Within DFT (r2SCAN), a Ge<sub>Ir</sub> center in A15 Nb<sub>3</sub>Ir (sublattice concentration 1/8) is found to have a lattice parameter a of 5.147 angstrom, an average distance from the dopant site to its 12 nearest neighbors of 2.863 angstrom and a change in average atomic volume of -0.176 %.
Within DFT (PBEsol), a Zn<sub>Ta</sub> center in M-type gadolinium orthotantalate (C2/c) (sublattice concentration 1/8) is found to have a lattice parameter a of 6.997 angstrom, a b lattice parameter of 10.99 angstrom, a c of 5.078 angstrom, an average distance from the dopant site to its 4 nearest neighbors of 1.946 angstrom and a change in average atomic volume of -0.206 %.